DFT results

Crystal & Space group & System & Theory & E_vac − E_VBM [eV] \\
\hline
Ba2AgSi3 & Fddd & (011) surface & r2SCAN & 2.83 \\
Cu2BeSiTe4 & Pc, no. 7 & (010) slab & r2SCAN+rVV10 & 4.89 \\
tetragonal barium peroxide & I4/mmm, no. 139 & (001) slab & r2SCAN+rVV10 & 4.64 \\
K6BaTh6F30 & R-3, no. 148 & (11-20) slab & r2SCAN & 2.39 \\